Simulation summary

r²SCAN run on amorphous InGaZnO4 (cooled at 270 K/ps), O atom (bonded to 2 In, 1 Ga and 1 Zn; 2.59 Å from the defect) at an O vacancy holding one H (charge +1; as H on metal; the missing O was bonded to 2 In and 2 Zn; nearest metals Zn at 1.8 Å, Zn at 1.8 Å, In at 2.6 Å, In at 2.7 Å and Ga at 2.8 Å) (remark: such values missed their lab check; a learned potential made the glass) finished: ¹⁷O QCC (C_Q) = 3.02 MHz, asymmetry parameter η of the electric field gradient tensor = 0.06